DFT results

formula  space group  case  functional  remark  result  observed
N₅Sc₄Y  I4/m  +2% equibiaxial strain in (110), other strain components zero  PBEsol  -  lowest zone-center optical phonon frequency (negative if imaginary) 139.1 cm-1  -
NiCu2Al3  Fmm2  -  SevenNet-l3i5 (machine-learned potential)  doubtful: it relaxed to a cell whose proportions differ from the given one's by over 8%  lowest zone-center optical phonon frequency (negative if imaginary) 34.02 cm-1  -
CaF2-type cobalt disilicide  -  (001) plane strained biaxially by +1%  PET-OMat-S (machine-learned potential)  -  lowest zone-center optical phonon frequency (negative if imaginary) 298.3 cm-1  -
Ge₄SSe₃  Pmmm  -  PET-MAD-S 1.6 (machine-learned potential)  -  lowest zone-center optical phonon frequency (negative if imaginary) -148.6 cm-1  -
NaLuS₂ (sodium lutetium sulfide)  R-3m  -  r2SCAN  -  lowest zone-center optical phonon frequency (negative if imaginary) 122.6 cm-1  -
BiInSe2Te  R3m  -  PET-OMAD-S+D3(BJ) (machine-learned potential)  -  lowest zone-center optical phonon frequency (negative if imaginary) 58.77 cm-1  -
L10 PdPt  -  (001) plane strained biaxially by -1.5%  EAM (force field)  -  lowest zone-center optical phonon frequency (negative if imaginary) 120.9 cm-1  -
Li₂Na₂OTe  R-3m  -  PBEsol  -  lowest zone-center optical phonon frequency (negative if imaginary) -262.3 cm-1  -
1T-hafnium diselenide  P-3m1  under uniaxial strain of -1% in the [11-20] direction  PBE+D3(BJ)  -  lowest zone-center optical phonon frequency (negative if imaginary) 98.59 cm-1  -
GeSi  I-4m2  uniaxial ε_[110] = +3%, ε⊥ = 0  r2SCAN  -  lowest zone-center optical phonon frequency (negative if imaginary) 92.65 cm-1  -
AlF₃ (aluminum fluoride)  Pm-3m  -  PBEsol  -  lowest zone-center optical phonon frequency (negative if imaginary) 214.6 cm-1; orientationally averaged electronic relative permittivity εr,∞ 1.915; n_avg (long-wavelength limit, mean over directions) 1.384; birefringence Δn (ne − no) 0.000  AlF3 (R-3c): refractive index = 1.38 (at 589 nm)
SnSi2Ge3  Imm2  +2.4% biaxial strain in the (001) plane  GFN1-xTB (tight binding)  -  lowest zone-center optical phonon frequency (negative if imaginary) 55.72 cm-1  -